First-principles data

Calculations on a PbSrSe2(1 1 0) slab [P4/mmm] (15.4 Å thick film) with r2SCAN meta-GGA yield an electron affinity of 3.13 eV.
Calculations on YSI [Pmmn] with rVV10 yield an electron effective mass of 0.73 electron masses.
With r²SCAN+D3(BJ), we obtain for the (010) surface of InAl4P2As3 [Cm] (4.0 Å film) a computed band gap of 2.33 eV.
With DFT (PBEsol), we obtain for a neutral Si-on-Ti antisite (site 2 of 4) in Ti4RuNi3Si4 [Pm] (24-atom cell) a density of states within about 0.4 eV of the Fermi level of 0.637 states/eV per atom.
Calculations on the point defect Ga_Ge in Co3Mn2Ge [P-3m1] (1 of 6 replaced) with DFT (PBEsol) yield a density of states within about 0.4 eV of the Fermi level of 0.540 states/eV per atom, a spin polarisation near the Fermi level of 78.52 %, a net spin moment of the cell of 53 μB and a largest spin moment on one atom of 2.858 μB.
With r2SCAN meta-GGA, we obtain for the neutral point defect V_Se (site 1 of 2) in Zn2HgSeTe2 [P1] (24-site supercell, all Δμ = 0 relative to the elemental phases) a formation energy of 1.96 eV.
With mBEEF, we obtain for the (100) surface of LaSnSe [I4/mmm] (8.4 Å film) a work function of 4.53 eV.
Calculations on the neutral point defect V_Fe (3-fold site) in BiSnFe2O6 [R3] (40-site supercell, all Δμ = 0 relative to the elemental phases) with r2SCAN meta-GGA (remark: not the ground state; doubtful) yield a formation energy of 0.86 eV.